Calculations on Ta2WMo2 [Fmm2] with PET-MAD-S 1.6 (machine-learned potential) yield a volume of 16.6 Å³ per atom.
With DFT-r2SCAN, we obtain for BaSeP2O8 [C2/m] a volume of 13.8 Å³ per atom.
With DFT-PBEsol, we obtain for GaCu4Te5 [R3m] a volume of 25.2 Å³ per atom.
Calculations on Zr5Ta3Rh [Imm2] with DFT-PBEsol yield a volume of 19.3 Å³ per atom.
Calculations on CaV2B6 [Immm] with DFT-PBEsol yield a volume of 9.5 Å³ per atom.
Calculations on barium cuprate (BaCuO2) [P3121] with r²SCAN+rVV10 yield a volume of 16.0 Å³ per atom.
Calculations on Zr2BrCl3I4 [P1] with r²SCAN+D3(BJ) yield a volume of 35.4 Å³ per atom.
Calculations on Cu9NiLi2 [P-3m1] with WC yield a volume of 11.2 Å³ per atom.
With DFT-PBEsol, we obtain for BiZn2NaKSb [Cm] a volume of 28.4 Å³ per atom.
Calculations on NiPd3S4 [P42/m] with DFT-PBEsol yield a volume of 16.2 Å³ per atom.
With r²SCAN+D3(BJ)-ATM, we obtain for Zr6MoRh [I4/mmm] a volume of 20.3 Å³ per atom.
With MS-PBEl, we obtain for CuIn2 [Fm-3m] a volume of 20.8 Å³ per atom.
With DFT-r2SCAN, we obtain for Al2GaInP2Sb2 [Cm] a volume of 25.8 Å³ per atom.
Calculations on AlZr5HfAs2 [Amm2] with PET-OMat-S (machine-learned potential) yield a volume of 20.3 Å³ per atom.
Calculations on AlCuPtPd [Fmmm] with HSEsol yield a volume of 13.4 Å³ per atom.
With DFT-HSE06, we obtain for TcRbCs2O4 [I-42m] a volume of 24.3 Å³ per atom.
Calculations on CaThBr6 [Pmma] with r²SCAN+D3(BJ) yield a volume of 29.2 Å³ per atom.
With DFT-PBEsol, we obtain for GaIn2P3 [P-4m2] a volume of 23.5 Å³ per atom.
With BEEF-vdW, we obtain for SrAu2P [I-4m2] a volume of 24.2 Å³ per atom.
With MACE-MPA-0 (machine-learned potential), we obtain for Ag3TeSe4 [Pmn21] a volume of 28.9 Å³ per atom.
Calculations on Au3LiNaKP2 [R3m] with vdW-DF-cx yield a volume of 22.1 Å³ per atom.
With PET-OMat-S (machine-learned potential), we obtain for InRu4Hf5 [P4/mmm] a volume of 18.2 Å³ per atom.
Calculations on CuLaBaS3 [Cmcm] with DFT-PBEsol yield a volume of 24.1 Å³ per atom.
Calculations on MnTl2Br4Cl2 [I4/mmm] with PET-OMat-S (machine-learned potential) yield a volume of 30.3 Å³ per atom.